{"formula": "Mn6CN2", "sg": "P-31m, #162", "case": "under an applied pressure of 10 GPa", "xc": "DFT-HSE06", "density of states within about 0.2 eV of the Fermi level [states/eV per atom]": 0.343, "spin polarisation near the Fermi level [%]": -42.41, "largest spin moment on one atom [μB]": 3.251}
{"formula": "Ir3TiAl4", "sg": "P2/m, #10", "xc": "DFT-PBEsol", "remark": "doubtful: it relaxed to a cell whose proportions differ from the given one's by over 8%", "density of states within about 0.2 eV of the Fermi level [states/eV per atom]": 0.451}
{"formula": "Ni5Sn", "sg": "Cmmm, #65", "case": "+3% biaxial (001) strain at constant perpendicular cell length", "xc": "DFT-r2SCAN", "density of states within about 0.2 eV of the Fermi level [states/eV per atom]": 1.498, "energy relative to the unstrained cell [meV/atom]": 25.08, "mean in-plane stress, positive in tension [GPa]": 10.65}
{"formula": "CdMn3Se2Te2", "sg": "R3m, #160", "xc": "AM05", "remark": "not the ground state", "density of states within about 0.2 eV of the Fermi level [states/eV per atom]": 0.344, "spin polarisation near the Fermi level [%]": -85.49, "largest spin moment on one atom [μB]": 4.380}
{"formula": "Pd3Cu2", "sg": "R-3m", "xc": "DFT-HSE06", "density of states within about 0.2 eV of the Fermi level [states/eV per atom]": 0.762}
{"formula": "Ta2TiSiC4", "sg": "P3m1, #156", "case": "(10-10) in-plane biaxial strain of +1%", "xc": "DFT-PBEsol", "density of states within about 0.2 eV of the Fermi level [states/eV per atom]": 0.475, "energy relative to the unstrained cell [meV/atom]": 2.245, "mean in-plane stress, positive in tension [GPa]": 2.755}
{"formula": "Ru8Ag", "sg": "I4/mmm, #139", "xc": "DFT (LDA)", "density of states within about 0.2 eV of the Fermi level [states/eV per atom]": 0.896}
{"formula": "PdNiPtSi2", "sg": "Pmc21", "case": "+2.4% biaxial strain in the (100) plane, other dimensions held", "xc": "r2SCAN+SOC", "density of states within about 0.2 eV of the Fermi level [states/eV per atom]": 0.169}
{"formula": "MnNi7", "sg": "Fm-3m, #225", "case": "under an applied pressure of 8 GPa", "xc": "DFT (LDA)", "density of states within about 0.2 eV of the Fermi level [states/eV per atom]": 1.496, "spin polarisation near the Fermi level [%]": -35.79, "largest spin moment on one atom [μB]": 2.720}
{"formula": "RuCu3Al6", "sg": "P3m1, #156", "case": "shear strain of +1.2% between the [1-100] and [0001] directions", "xc": "DFT-r2SCAN", "density of states within about 0.2 eV of the Fermi level [states/eV per atom]": 0.194, "energy relative to the unstrained cell [meV/atom]": 0.528, "shear stress [GPa]": 0.947}
{"formula": "LaFeGa3", "sg": "I4mm, #107", "xc": "MS-B86bl", "density of states within about 0.2 eV of the Fermi level [states/eV per atom]": 0.474, "spin polarisation near the Fermi level [%]": -26.37, "largest spin moment on one atom [μB]": 2.489}
{"formula": "B11 TiAu", "sg": "P4/nmm, #129", "xc": "DFT (LDA)", "density of states within about 0.2 eV of the Fermi level [states/eV per atom]": 0.533, "mean Fermi velocity [10⁵ m/s]": 3.927}
{"formula": "Co4AgRu5", "sg": "P4/mmm, #123", "xc": "DFT-HSE06", "density of states within about 0.2 eV of the Fermi level [states/eV per atom]": 0.421, "spin polarisation near the Fermi level [%]": -8.88, "largest spin moment on one atom [μB]": 2.192}
{"formula": "AlSn", "sg": "P-6m2, #187", "xc": "DFT (LDA)", "density of states within about 0.2 eV of the Fermi level [states/eV per atom]": 0.530}
{"formula": "Mn4Fe4Pt", "sg": "I4/mmm, #139", "xc": "DFT-r2SCAN", "density of states within about 0.2 eV of the Fermi level [states/eV per atom]": 0.939, "spin polarisation near the Fermi level [%]": 33.42, "largest spin moment on one atom [μB]": 2.411}
{"formula": "FeNi2Al4", "sg": "I4/mmm", "xc": "DFT-r2SCAN", "density of states within about 0.2 eV of the Fermi level [states/eV per atom]": 0.330, "spin polarisation near the Fermi level [%]": 31.78, "shear modulus (Hill average) [GPa]": 86.83, "Young's modulus (Hill average) [GPa]": 216.0, "elastic constant C11 [GPa]": 225.4, "elastic constant C12 [GPa]": 87.22}
{"formula": "Lu6In2N", "sg": "Fm-3m, #225", "case": "constrained to the Sc6In2N lattice", "xc": "TM", "density of states within about 0.2 eV of the Fermi level [states/eV per atom]": 0.741}
{"formula": "Ca4RhSn3", "sg": "Pmm2, #25", "xc": "r2SCAN-L", "density of states within about 0.2 eV of the Fermi level [states/eV per atom]": 0.537}
{"formula": "NbPd7", "sg": "Fm-3m, #225", "case": "under an applied pressure of 3 GPa", "xc": "DFT (LDA)", "density of states within about 0.2 eV of the Fermi level [states/eV per atom]": 0.762}
{"formula": "SiPd2", "sg": "I4/mmm, #139", "case": "shear strain of +2.25% between the [100] and [001] directions", "xc": "DFT-PBEsol", "density of states within about 0.2 eV of the Fermi level [states/eV per atom]": 0.351, "energy relative to the unstrained cell [meV/atom]": 1.559, "shear stress [GPa]": 1.600}
{"formula": "Ta2Ir", "sg": "I4/mmm", "case": "+2% uniaxial strain along [001]", "xc": "DFT (LDA)", "density of states within about 0.2 eV of the Fermi level [states/eV per atom]": 0.909, "mean Fermi velocity [10⁵ m/s]": 4.010}
{"formula": "HfTiZr4Sn4", "sg": "P4/m, #83", "xc": "DFT-PBEsol", "density of states within about 0.2 eV of the Fermi level [states/eV per atom]": 0.928, "shear modulus (Hill average) [GPa]": 66.95, "Young's modulus (Hill average) [GPa]": 168.6, "elastic constant C11 [GPa]": 198.0, "elastic constant C12 [GPa]": 82.20, "elastic constant C13 [GPa]": 82.83}
{"formula": "Ni3In", "sg": "P63/mmc", "case": "at 4 GPa", "xc": "HSE12s", "density of states within about 0.2 eV of the Fermi level [states/eV per atom]": 0.350, "spin polarisation near the Fermi level [%]": -40.87, "largest spin moment on one atom [μB]": 0.834}
{"formula": "Pd5AuSb", "sg": "P4/mmm, #123", "xc": "WC", "density of states within about 0.2 eV of the Fermi level [states/eV per atom]": 0.523}